Calculated properties

PET-MAD-S 1.6 (machine-learned potential) run on Cs2LiAsBr6 in P4/mmm (remark: without LO-TO splitting) finished: top zone-centre optical mode = 203 cm^-1
DFT-PBE run on Hf3Pb3N8 in Imm2, orthorhombic finished: volume per atom = 14.7 A^3/atom
LAK run on beta-tridymite SiO2, uniaxially strained by +2.4% along [11-20] finished: effective mass of electrons = 0.60 m_0; vs expt.: SiO2 (amorphous): electron mass = 0.5 m_e (film, tunnelling effective mass, thermally grown thin oxide, Fowler-Nordheim tunnelling)
DFT-r2SCAN run on B2 AlCo in Pm-3m, cubic, keeping the CoFe lattice (remark: doubtful) finished: mean Fermi speed = 3.349 10⁵ m/s
PET-OMat-S+D3(BJ) (machine-learned potential) run on Al2GaSc4N7 in R3m, rhombohedral finished: lowest ω_opt(Γ) (< 0 if imaginary) = 85.78 cm^-1
AM05 run on ordered Ta0.5Nb0.5C in P-6m2, hexagonal, biaxially strained by +1.5% in the (10-10) plane (remark: doubtful: it includes the strain energy of another functional's geometry) finished: elastic strain energy = 7.961 meV atom⁻¹
revPBE run on ordered FeS0.5Se0.5 in P21/m, monoclinic (remark: doubtful: it includes the strain energy of another functional's geometry) finished: E_form = -0.10 eV per atom
DFT (LDA) run on VScAs2Br2 in Pm, monoclinic, uniaxially strained by +1.5% along [010] (remark: doubtful) finished: harmonic average of the effective mass of holes over crystal directions = 1.892 m_0